Calculated properties

PBE gives the (010) surface of LiMg2Sn [Cm] (10.0 Å film) (remark: doubtful: it includes the strain energy of another functional's geometry) a surface energy of 0.55 J/m².
PBE predicts that the (010) surface plane of Al1 Ga1 Sb2 [Cm, No. 8] (film 11.0 angstroms in thickness) has a surface energy of 0.50 J/m².
PBEsol gives the (11-20) surface of delafossite AgAlO2 [R-3m] (7.3 Å film) (remark: doubtful: it includes the strain energy of another functional's geometry) a surface energy of 1.44 J/m².
EAM (force field) gives the (111) surface of purple plague (Al2Au) [Fm-3m] (13.9 Å film) a surface energy of 0.70 J/m².